Simulation summary

* Sr$_{4}$P$_{2}$Te (Fd$\bar{3}$m), electrons: HSE06 + spin-orbit coupling thermopower S with 1e+18 carriers/cm³ at 900 K -537 μV/K, thermopower S with 1e+19 carriers/cm³ at 900 K -341 μV/K, thermopower S with 1e+20 carriers/cm³ at 900 K -162 μV/K, thermopower S with 1e+21 carriers/cm³ at 900 K -36 μV/K
* NbLi$_{2}$O$_{3}$ (C2/m): r²SCAN constant-volume specific heat (Cv, 298 K) 0.739 kJ/(kg K)
* Ga4AlSb5 (R3m), at 600 K: r²SCAN+rVV10 a-axis lattice thermal conductivity 14 W/mK, b-direction phonon thermal conductivity k$_{ph}$ 14 W/mK, lattice part of the thermal conductivity along c 11 W/mK
* Mg2Si2AsP3 (C2), electrons: HSE06 + spin-orbit coupling maximum power factor divided by relaxation time at 300 K 5.0 ×10¹⁰ W/(m K² s), maximum power factor divided by relaxation time at 600 K 18 ×10¹⁰ W/(m K² s), maximum power factor divided by relaxation time at 900 K 36 ×10¹⁰ W/(m K² s)
* nickel selenite (Pnma), for T = 300 K: r²SCAN+U κ$_{L}$ 6.9 W/mK, monoisotopic lattice thermal conductivity 7.1 W/mK, lattice thermal conductivity at a grain size of 100 nm 5.1 W/mK, phonon thermal diffusivity 2.4 mm²/s, isochoric volumetric heat capacity 2.88 MJ/(m³ K), anharmonic phonon linewidth as a percentage of phonon frequency (weighted by heat capacity) 1.8
* lithium ammonium monofluorophosphate (P2$_{1}$/c): r²SCAN+rVV10 and r²SCAN Fröhlich coupling constant α for electrons 2.74, polaron binding energy for electrons 195 meV, effective mass of the electron polaron 0.93 m_e, mean energy of the longitudinal polar phonons 69 meV
* brannerite-type magnesium metavanadate (C2/m): r²SCAN+rVV10 r.m.s. amplitude of vibration of oxygen parallel to the a axis at 298 K 0.104 Å, b-axis RMS displacement of O at 298 K 0.095 Å, rms thermal displacement of O atoms parallel to c at 298 K 0.110 Å
* HgSrO$_{2}$ (R$\bar{3}$m): r²SCAN average frequency weighted by the Sr partial VDOS 140 cm-1, average frequency weighted by the Hg partial VDOS 90 cm-1, average frequency weighted by the O partial VDOS 380 cm-1